Computed values

bare Mo(110) as against amorphous SiO$_{2}$ with 4.1 × 10¹⁴ OH/cm², initial uptake of tricarbonyl(trimethylenemethane)ruthenium after the inhibitor pyridine (100 Pa; a layer with a one-molecule gap in each cell wherever it stays), precursor partial pressure 10 Pa by transition-state theory on optB88-vdW//r2SCAN+rVV10 (no better than guessing on published processes) (remark: r2SCAN+rVV10 missed its lab check on sticking probabilities; first steps on ideal surfaces, not a film's selectivity; one patch of a glass that a learned potential made; the reference surface relaxed to a lower form; the slab has a lower form; this approach missed its lab check on selectivity; uptake on Mo(110) is rough) => log10 of the uptake rate on Mo(110) over that on SiO2 (150 °C) -6.9